First-principles data

second transition state for Sc–O bond breaking in Sc2O3 wet etching by aqueous F⁻ (cluster model ScF2(H2O)-OSc(OH)2(H2O)), 3 further explicit waters, etchant at 1 mol/L, a path on which the metal first binds the new group; at this point: Sc-O breaks
functional: B3LYP-D4/C-PCM
d(Sc–O) for the bond to the leaving group: 3.278 Å
unsigned wavenumber of the imaginary mode: 88 cm-1

first transition structure for scission of the Sc-O bond of ScF2(H2O)-OSc(OH)2(H2O), a molecular model of Sc2O3, by the F⁻ ion in water, 3 further explicit waters, etchant at 1 mol/L, a path on which the metal first binds the new group; at this point: Sc-F forms
functional: B3LYP-D4/C-PCM
d(Sc–O) for the bond to the leaving group: 2.091 Å
unsigned wavenumber of the imaginary mode: 113 cm-1
length of the forming Sc–F bond: 2.796 Å
entering group–reaction centre–leaving group angle: 75 degrees